Calculated properties

1. Ni_Mo in free-standing monolayer 2H-MoS₂: DFT-HSE06 (remark: a hybrid suits the metal reservoir poorly; not checked against measurements) formation energy of the neutral defect referenced to fcc Ni and bcc Mo 5.03 eV